| Crystal | Space group | Functional | Result |
|---|---|---|---|
| Y6Cu2N | P2_1/c, monoclinic | r2SCAN | resistivity times mean free path along worst axis 48.4 ×10⁻¹⁶ Ω m² |
| Ca2CoIr2 | Immm, orthorhombic | r2SCAN | elastic constant (C11) 176 GPa; elastic constant (C12) 120 GPa; elastic constant (C13) 38.2 GPa; elastic constant (C22) 233 GPa; elastic constant (C23) 63.6 GPa; elastic constant (C33) 143 GPa |
| Au4In3Sn | I4/mmm, tetragonal | r2SCAN | interband ε2 (3 eV) 4.6; interband ε2 (5 eV) 3.4 |
| Zr6RhTe2 | P-62m, hexagonal | r2SCAN | formation energy -0.73 eV/atom |